Computed values

ordered Ga0.5Al0.5As in P3m1, Sn_{Ga} (site 3 of 3), 1 in 9 | DFT (LDA) (remark: doubtful) | net spin magnetization integrated over the cell: 0.211 Bohr magnetons | maximum atom-resolved spin moment: 0.031 Bohr magnetons
BaPtSb in P-6m2, Cu substituting for Pt, 1 in 8 | DFT-PBE | ΔE_sub: 0.68 eV
Al4As3P in P-43m | revPBE+D3(BJ) | one-third of the trace of the high-frequency dielectric tensor: 8.791 | mean long-wavelength refractive index: 2.965 | extraordinary minus ordinary refractive index: 0.000
Ca1 H2 O2 in P-3m1, two-dimensional (2D) nanosheet, 1 layer | PBE+D3(BJ) | cleaving energy: 0.49 J/m^2
alpha-mercuric sulfide(10-10), 4.8 Å film | DFT (LDA) (remark: doubtful: a label or description may not fit the structure that was computed) | ionisation energy: 6.21 eV [experiment: HgS (phase not stated): ionisation energy = 5.9 eV (photoelectric threshold)]
theta-tantalum mononitride(11-20), 8.9 Å film | DFT-PBE | DOS within ~0.2 eV of E_F: 0.522 states/eV per atom
ScTi3N4 in Pm-3m | DFT-PBEsol | mean atomic volume: 9.7 Å3/atom
germanium(1 1 0) in I4/mmm, 12.2 Å film, hydrogen-capped | DFT (LDA) | E_vac − E_CBM: 4.06 eV
Co in Fm-3m, (001) surface, 10.4 Å film | DFT-PBEsol | work function Φ: 4.78 eV [experiment: Co (fcc, Fm-3m): work function = 5 eV]
alpha-platinum(IV) oxide in P-3m1, two-dimensional (2D) nanosheet, 2 layers | PBE+D3(BJ) | E_vac − E_CBM: 5.41 eV
C1 Ga2 S1 in Cm, Al_{Ga} (3-fold site), under +3.6% of biaxial strain in the (10-10) plane (on the ordered crystal's own axes), 1 in 16 | HSE06@PBE (remark: doubtful) | calculated maximum bandgap in the neighbourhood of the Fermi energy: 1.762 eV
yttrium tantalum carbide (YTaC2) in R-3m | DFT-r2SCAN | DOS within ~0.2 eV of E_F: 0.148 states/eV per atom